Calculated properties

According to MACE-MPA-0 (machine-learned potential), KBiO2 in R-3m has a lowest optical phonon at the zone centre (negative if imaginary) of -74.96 cm⁻¹.

At the DFT-PBEsol level, LuBiAl2O6 in Fm-3m shows a lowest optical phonon at the zone centre (negative if imaginary) of -294.8 cm⁻¹ and a mean electronic relative permittivity of 6.185.